Formula, Symmetry, Case, Functional, Mean distance to the nearest neighbour [Å], Mean distance from the Se site to its 6 nearest neighbours [Å]
Cd4SnSe5, I4/mmm, lattice fixed to that of Cd4SnS5, r2SCAN, 2.724, 2.763